Formula, Space group, System, Functional, Remark, Result
Ba2Ir3O9, "I23, #197", "Ru-for-Ir substitution, 1 in 6", MACE-MPA-0 (machine-learned potential), -, substitution energy -0.52 eV
CaRhSb2, "R3m, #160", "Bi-for-Sb substitution (site 2 of 2), 1 in 16", LDA, -, density of states within about 0.4 eV of the Fermi level 0.426 states/eV per atom
rock-salt GaTe, Fm-3m, "Si substituting for Ga, 1 in 27", LDA, doubtful: it includes the strain energy of another functional's geometry, substitution energy 0.77 eV
TiIn, -, "(001)-cut slab, about 10 Å thick ({10-10} on the underlying hexagonal axes), with Au for the outermost In", SOGGA, -, net moment 0.38 μB per atom
SrZn2, -, "(10-11)-cut slab, about 14 Å thick, with Ca for the outermost Sr", HSE06, -, work function 2.91 eV
TaNb3V2C3, "P3m1, #156", "neutral Nb-on-Ta antisite defect, 36-atom cell, from the pure elements", r²SCAN, -, defect formation energy 0.18 eV
TaMo6, "I4/mmm, #139", -, r²SCAN, -, volume 15.9 Å³ per atom
Pd4In3Al, P4/mmm, "neutral Pd-on-In antisite (next to 1 Al, 5 In and 8 Pd), 32-atom cell", PBEsol, -, density of states within about 0.4 eV of the Fermi level 0.363 states/eV per atom